DFT results

compound, space group, functional, result
PbCrAsO6, P312, r2SCAN+U, quadrupole coupling size (O) 4.34 MHz; highest NQR line (O) 1.19 MHz
trigonal ZFO (ZnFe₂O₄), "P3m1, no. 156", r2SCAN+U, net magnetic moment 0.24 μB/atom
monoclinic SrAg₂RuF₈, "P2/m, no. 10", r2SCAN meta-GGA, mean Bader charge (Ag) 0.83 e; mean Bader charge (Sr) 1.74 e; mean Bader charge (Ru) 2.16 e; mean Bader charge (F) -0.70 e
orthorhombic LaAu₂Al₅, "Immm, no. 71", r2SCAN meta-GGA, states at the Fermi level 0.32 per eV per atom
Sc2Mo2Ge2C, C2/m, r2SCAN meta-GGA, colour CIELAB (L*) 76; colour CIELAB (a*) -1; colour CIELAB (b*) -2; colour CIELAB (C*) 3
HfPd2, I4/mmm, r2SCAN meta-GGA, elastic constant (C11) 199 GPa; elastic constant (C12) 185 GPa; elastic constant (C13) 129 GPa; elastic constant (C33) 259 GPa; elastic constant (C44) 65.7 GPa; elastic constant (C66) 101 GPa
hexagonal Sc₃NiGa₃Si₂, "P-62m, no. 189", r2SCAN meta-GGA, shear modulus 68.5 GPa; Young's modulus 170 GPa; Poisson ratio 0.24; density 5.23 g/cm³; hydrostatic bulk modulus 110 GPa; universal anisotropy index 0.51
monoclinic NaLaCoWO₆, "P2₁, no. 4", r2SCAN+U, gap slope with pressure -22.4 meV/GPa; computed gap slope with log volume 3.12 eV; computed least direct gap slope with log volume 2.90 eV; log moment slope with log volume 0.02; hydrostatic bulk modulus 139 GPa